trigonal copper iodide (P3m1), nanosheet, 1-layer | LDA | ionization potential 4.80 eV [experimental value: CuI (F-43m): ionisation energy 5.2 eV]
ScAlAs2 (R-3m), (11-20) surface, 3.8 Å film | PBEsol | ionization potential 4.82 eV
tetragonal Sb₂O₂BrI (P4mm), nanosheet, 1-layer | LDA (remark: doubtful) | ionization potential 6.41 eV
monoclinic InGa₃AlAs₅(010) surface (Cm), 6.2 Å thick | HSE06@PBE | ionization potential 5.44 eV